- Sr3Ag2Mg2P4 in P-3m1: PET-OMat-S (machine-learned potential) C44 34.18 GPa, Poisson's ratio (Voigt–Reuss–Hill average) 0.231, aggregate compressional wave velocity VP 4.990 km s⁻¹, transverse sound velocity vt of the polycrystalline aggregate 2.953 km s⁻¹, θD from elastic constants 339.0 K
- Na2Mg2SbAs in P4/nmm, m/n superlattice, m = 2, n = 2: hybrid DFT (HSE06) C44 15.35 GPa, Poisson's ratio (Voigt–Reuss–Hill average) 0.254, aggregate compressional wave velocity VP 4.251 km s⁻¹, transverse sound velocity vt of the polycrystalline aggregate 2.441 km s⁻¹, θD from elastic constants 275.8 K
- MgScIrRh in F-43m: DFT (r2SCAN) C44 79.45 GPa, Poisson's ratio (Voigt–Reuss–Hill average) 0.295, aggregate compressional wave velocity VP 5.121 km s⁻¹, transverse sound velocity vt of the polycrystalline aggregate 2.762 km s⁻¹, θD from elastic constants 366.7 K
- BaAu in P6_3/mmc: PET-OMAD-S (machine-learned potential) C44 15.30 GPa, Poisson's ratio (Voigt–Reuss–Hill average) 0.328, aggregate compressional wave velocity VP 2.677 km s⁻¹, transverse sound velocity vt of the polycrystalline aggregate 1.353 km s⁻¹, θD from elastic constants 140.4 K
- InGaAl4N6 in P3m1: PET-MAD-S 1.6 (machine-learned potential) C44 86.95 GPa, Poisson's ratio (Voigt–Reuss–Hill average) 0.264, empirically estimated Vickers hardness 15.68 GPa, aggregate compressional wave velocity VP 8.418 km s⁻¹, transverse sound velocity vt of the polycrystalline aggregate 4.765 km s⁻¹, θD from elastic constants 701.0 K
- NbPt3 in I4/mmm: PET-OMat-S (machine-learned potential) C44 129.9 GPa, Poisson's ratio (Voigt–Reuss–Hill average) 0.324, aggregate compressional wave velocity VP 4.624 km s⁻¹, transverse sound velocity vt of the polycrystalline aggregate 2.361 km s⁻¹, θD from elastic constants 312.9 K
- Mn5Hg3S8 in P3m1: PET-OMat-S (machine-learned potential) (remark: not the ground state) C44 14.73 GPa, Poisson's ratio (Voigt–Reuss–Hill average) 0.367, aggregate compressional wave velocity VP 4.003 km s⁻¹, transverse sound velocity vt of the polycrystalline aggregate 1.835 km s⁻¹, θD from elastic constants 213.3 K
- Sc3In3AlN7 in R3m: MACE-MPA-0 (machine-learned potential) C44 102.6 GPa, Poisson's ratio (Voigt–Reuss–Hill average) 0.246, aggregate compressional wave velocity VP 7.410 km s⁻¹, transverse sound velocity vt of the polycrystalline aggregate 4.303 km s⁻¹, θD from elastic constants 625.9 K